Calculated properties

Formula  Symmetry  Method  Result
rhombohedral KLiMn<sub>2</sub>F<sub>6</sub>  R3, rhombohedral  r2SCAN+U  effective mass of electrons in the (001) plane 0.59 m₀; c-axis electron effective mass 0.56 m₀
monoclinic Ba<sub>2</sub>Cd(BO<sub>3</sub>)<sub>2</sub>  C2/m, monoclinic  r2SCAN  conduction-band effective mass at 12° from the normal to the (001) plane 0.39 m₀; m<sub>e</sub>*[010] 0.47 m₀; m<sub>e</sub>* at 12° from a 0.63 m₀
rhombohedral Fr<sub>3</sub>(B<sub>12</sub>H<sub>12</sub>)Cl  R-3m, rhombohedral  r2SCAN  effective mass of electrons in the (001) plane 0.40 m₀; c-axis electron effective mass 0.46 m₀
MnTa2O6  P-31m  r2SCAN+U  effective mass of electrons in the (001) plane 1.1 m₀; c-axis electron effective mass 2.5 m₀